With DFT-HSE06, we obtain for LaYMn2Os2P4 (C222) a volume per atom of 15.7 Å3/atom.
With rVV10, we obtain for HfWS2Te2 (P3m1) a volume per atom of 24.3 Å3/atom.
With r2SCAN+SOC, we obtain for SnWV6 (Pm-3) a volume per atom of 14.5 Å3/atom.
With r2SCAN+D3(BJ), we obtain for ThK2Br6 (P-31m) (-1% uniaxial strain parallel to [11-20]) a volume per atom of 39.7 Å3/atom.
With DFT-HSE06, we obtain for Ga3PtLa (I4mm) a volume per atom of 20.1 Å3/atom.
With PET-OMat-S+D3(BJ) (machine-learned potential), we obtain for Sn3Zn4GeN8 (P1) a volume per atom of 13.1 Å3/atom.
With DFT (LDA), we obtain for GaAl4PSb4 (R3m) a volume per atom of 26.5 Å3/atom.
Calculations on ZnCdMg2S4 (R3m) with DFT-r2SCAN yield a volume per atom of 17.9 Å3/atom.
With PET-MAD-S 1.6 (machine-learned potential), we obtain for TaTlRa2O6 (Fm-3m) a volume per atom of 15.8 Å3/atom.
Calculations on In2GaAlSb4 (Amm2) with DFT-r2SCAN yield a volume per atom of 32.1 Å3/atom.
With HSE06+D3(BJ), we obtain for AuZrCl6 (P-1) ((010) in-plane biaxial strain of -3%) a volume per atom of 23.8 Å3/atom.
Calculations on Ni4MgIn5Sn2 (P-42m) with DFT-PBEsol yield a volume per atom of 19.1 Å3/atom.
With OFR2, we obtain for RuIr4 (R-3m) a volume per atom of 14.0 Å3/atom.
Calculations on AgRu7 (P4/mmm) with r2SCAN+SOC yield a volume per atom of 14.0 Å3/atom.
With EAM (force field), we obtain for MoW2Ta3 (Cmmm) a volume per atom of 16.8 Å3/atom.
With PET-OMat-S (machine-learned potential), we obtain for SiGeN2O (P1) a volume per atom of 12.6 Å3/atom.